DFT results

| crystal | system | theory | remark | result |
|---|---|---|---|---|
| Si + Y system (two neutral atoms in free space) | lowest electronic state found, classical scattering by the repulsive part of the potential, by centre-of-mass energy | scalar-relativistic CCSD(T) | not checked against measurements; less sure, as one determinant describes the pair poorly | momentum-transfer cross section (at 100 eV) 3.95 Å²; momentum-transfer cross section (at 300 eV) 2.28 Å²; momentum-transfer cross section (at 1000 eV) 1.08 Å²; momentum-transfer cross section (at 3000 eV) 0.506 Å² |
| gaseous VI | name: vanadium monoiodide | ωB97M-V//ωB97X-D3(BJ) | not checked against measurements; a ground state's spin is unsure | adiabatic electron affinity 1.28 eV |